DFT results

1. C15b LuMgNi4: r²SCAN net spin moment 0.00 Bohr magnetons per atom
2. Ca3AgSi3 (Imm2): r²SCAN net spin moment 0.00 Bohr magnetons per atom
3. Ca15OsO16 (Cmcm): r²SCAN net spin moment 0.00 Bohr magnetons per atom
4. B20 OsSi: r²SCAN net spin moment 0.00 Bohr magnetons per atom